Al2Ga2LaY (P-3m1, No. 164) | DFT (r2SCAN) | density of states within about 0.4 eV of the Fermi level: 0.495 states/eV per atom
LaMgSn2 (I-42m, No. 121), strontium incorporated on the lanthanum sublattice (12-fold site), 1 in 8 | hybrid DFT (HSE06) | density of states within about 0.4 eV of the Fermi level: 0.250 states/eV per atom
4Ha-NbSe2, zinc incorporated on the niobium sublattice (site 2 of 3), 1 in 12 | rVV10 | density of states within about 0.4 eV of the Fermi level: 0.780 states/eV per atom
NbPtRu2 (P4/mmm, No. 123), molybdenum incorporated on the niobium sublattice, 1 in 8 | DFT (PBEsol) | density of states within about 0.4 eV of the Fermi level: 0.747 states/eV per atom